[r2SCAN] C_O with added H near the a-SiO₂/a-InGaZnO₄ interface, 2.2 Å deep in a-InGaZnO₄, measured from interface 2 (remark: one site in one model; the passivant doesn't stay bonded at the defect; this method missed its lab check): equilibrium O-H bond length, charge state +7 = 0.986 Å, O-H stretch harmonic vibrational frequency in the +7 charge state = 3318 cm^-1, fundamental O-H stretch frequency (anharmonic), charge state +7 = 3013 cm^-1, harmonic O–D stretching frequency, charge state +7 = 2415 cm^-1, anharmonic O-deuterium stretching vibrational frequency in the +7 charge state = 2255 cm^-1
[r2SCAN] O-deficient site (V_O) with added H close to the a-ZrO₂/a-Al₂O₃ interface, 0.1 Å deep in a-Al₂O₃, measured from interface 1 (remark: one site in one model; the passivant doesn't stay bonded at the defect; its depth differs with its charge; this method missed its lab check): equilibrium O-H bond length, charge state +3 = 0.996 Å, O-H stretch harmonic vibrational frequency in the +3 charge state = 3085 cm^-1, fundamental O-H stretch frequency (anharmonic), charge state +3 = 2710 cm^-1, harmonic O–D stretching frequency, charge state +3 = 2246 cm^-1, anharmonic O-deuterium stretching vibrational frequency in the +3 charge state = 2051 cm^-1
[r2SCAN] N_O with added H near the a-HfO₂/a-InGaZn₄O₇ interface, 6.7 Å deep in a-InGaZn₄O₇, measured from interface 1 (remark: one site in one model; the passivant doesn't stay bonded at the defect; its depth differs with its charge; this method missed its lab check): equilibrium O-H bond length, charge state +6 = 1.013 Å, O-H stretch harmonic vibrational frequency in the +6 charge state = 2744 cm^-1, fundamental O-H stretch frequency (anharmonic), charge state +6 = 2207 cm^-1, harmonic O–D stretching frequency, charge state +6 = 1998 cm^-1, anharmonic O-deuterium stretching vibrational frequency in the +6 charge state = 1720 cm^-1
[r2SCAN] Si dangling bond (backed by two Si and one Ge) with added OH near the interface of SiO2 on Si0.5Ge0.5(001) strained to Si, located in Si₀.₅Ge₀.₅, interface 2 at a distance of 0.8 Å (remark: one site in one model; its depth differs with its charge; this method missed its lab check): equilibrium O-H bond length, charge state 0 = 0.965 Å, O-H stretch harmonic vibrational frequency in the 0 charge state = 3774 cm^-1, fundamental O-H stretch frequency (anharmonic), charge state 0 = 3601 cm^-1, harmonic O–D stretching frequency, charge state 0 = 2747 cm^-1, anharmonic O-deuterium stretching vibrational frequency in the 0 charge state = 2655 cm^-1